Computed values

Compound & Space group & System & Method & Percentage share of four-phonon interactions in the scattering of heat-conducting phonons & Wigner coherence term as a percentage of total κ$_{L}$ \\
\hline
Zr(SeO$_{3}$)$_{2}$ (zirconium selenite) & P2$_{1}$/c & T = 300 K & r2SCAN & 13 & 25 \\